K1 Sc1 Se2 (11-20) surface [R-3m, no. 166], 9.9 Å thin film; HISS; calculated band gap 2.75 eV
Ag1 Cu1 La2 (110) surface [P4/mmm, no. 123], 5.2 Å thin film; PBEsol; work function 2.74 eV
N3 Sc2 Zr1 [P-3m1, no. 164]; HSE06; density of states within about 0.2 eV of the Fermi level 0.139 states/eV per atom
Nb2 Ta1 (001) surface [I4/mmm, no. 139], 14.8 Å thin film; PBEsol; density of states within about 0.2 eV of the Fermi level 1.101 states/eV per atom
Hf2 S4 Te2 V1 [C2/m, no. 12], isolated sheet, layer number N = 1; LDA; net magnetic moment 0.17 μB per atom
Ag3 As2 Rb3 [R-3m, no. 166]; DSH; calculated band gap 2.26 eV
La2 Lu1 O6 Y1 [R3, no. 146]; MACE-MPA-0 (machine-learned potential); transverse speed of sound in a polycrystal 2.726 km/s; elastic Debye temperature 361.1 K
Ba1 Cu1 Sr2 [R3m, no. 160], Hf<sub>Sr</sub> (site 1 of 2), substitution level 1/14; r2SCAN; substitution energy 1.63 eV